Simulation summary

VASP (PBEsol, Makov-Payne) run on fourfold vacancy in HfO2, 5 nm on 3.5 nm of SiO2 finished: E_binding = 0.000 eV, MW = 3.07 V, log10 of the retention time in seconds = 9.85, log₁₀ of the erasing time in s = -0.856